Calculated properties

Sb2Te5 (space group C2/m) by r²SCAN+rVV10 -> relative change in cell parameter a (%) for a relative volume change of 1% 0.43, relative change in lattice constant b (%) for a volume expansion of 1% -0.01, percent change in lattice parameter c per 1% change in volume 0.34
AgZnF4 (space group P21/c) by r2SCAN -> relative change in cell parameter a (%) for a relative volume change of 1% 0.36, relative change in lattice constant b (%) for a volume expansion of 1% 0.13, percent change in lattice parameter c per 1% change in volume 0.68